Compound & Space group & Case & experiment & Method & Calculated band gap [eV] \\
\hline
Pb7S4Se3 & R-3m & R-3m order with 29% unlike pairs & - & HSE & 0.71 \\
cubic perovskite LaAlO$_{3}$ & - & - & LaAlO3 (perovskite): band gap 5.6 eV (d-state bandgap) & GGA-PBE & 3.55 \\
Mo4S2SeTe5 & Pm & - & - & HSE & 1.00 \\
Ba$_{2}$TiPbO$_{6}$ & Amm2, orthorhombic & - & - & LAK & 1.02 \\
HfZr$_{3}$CN$_{3}$ & P3m1, trigonal & shear strain of +1.5% between the [1$\bar{1}$00] and [0001] directions & - & GGA-PBEsol & 0.00 \\
CdMnSe2 & Pm & +3% biaxial strain in the (100) plane & - & PBE0 & 2.69 \\
TiO$_{2}$ & P4$_{2}$/nmc, tetragonal & - & TiO2 (phase not stated): band gap 3.2 eV & GW (G0W0 from PBE) & 3.79 \\
In$_{2}$GaTe$_{3}$ & Immm, orthorhombic & - & - & GGA-PBE & 0.00 \\